Calculated properties

With GGA-PBEsol, we obtain for AgCuAl3 (P2/m) an electronic DOS in a window of about ±0.2 eV centered on the Fermi energy of 0.275 states/eV per atom.
With GFN1-xTB (tight binding), we obtain for an isolated sheet of ordered W0.5Mo0.5S2 (under an in-plane biaxial strain of +0.75%) a theoretical minimum direct band gap of 1.651 eV.
With r²SCAN, we obtain for Rb2ZnCuCl6 (P-3m1) a formation enthalpy of -1.52 eV atom⁻¹.
Calculations on Sr3SSe2 (P-6m2) (cell parameters taken from Ca3SSe2) with GGA-PBE yield a mean nearest-neighbour (NN) spacing of 2.934 angstrom and a ⟨d_NN⟩ (Sr site, 6-fold coordination) of 2.952 angstrom.
With TPSS, we obtain for NaLiS2 (P-6m2) a harmonic average of the effective mass of holes over crystal directions of 1.480 m0.
With EAM (force field), we obtain for Pd (Fm-3m) a bulk modulus B_0 of 195 GPa. When it is measured, the bulk modulus is 193 GPa (compressibility).
Calculations on GeSi2 (Imm2) with SevenNet-l3i5 (machine-learned potential) yield a cell volume per atom of 21.5 Å³/atom.
Calculations on Al2PBi (R3m) with GGA-PBEsol (remark: doubtful) yield an electronic DOS in a window of about ±0.2 eV centered on the Fermi energy of 0.060 states/eV per atom.